{"compound": "Si at the Rh(111)/TiN(111) coincidence interface with N-terminated TiN", "system": "area per solute 1.00 nm², supercell with 16:13 surface cells, rotation angle 13.9°, in-plane strains in TiN of -0.4% and -0.4%", "method": "GGA-PBEsol", "remark": "the same calculation in r2SCAN missed its lab check; an idealized interface, with no sites tried inside the TiN", "ΔW_sep per solute atom (Rice-Wang), solute on the Rh fracture surface, negative for embrittlement [eV]": -0.48}
{"compound": "cubic Cu", "space_group": "Fm-3m", "system": "substitutional-interstitial Rh-C pair (Rh on the Cu site), 108-atom host supercell", "method": "RPBE on rescaled r2SCAN geometries", "remark": "not checked against measurements", "binding energy of the lowest-energy configuration found (positive = attractive) [eV]": 0.553}